formula & space group & system & method & net moment [μB/atom] \\
\hline
Na$_{3}$VBr$_{6}$ (sodium vanadium bromide) & #5 & (100)-oriented surface, 6.7 Å film & DFT-HSE06 & 0.2 \\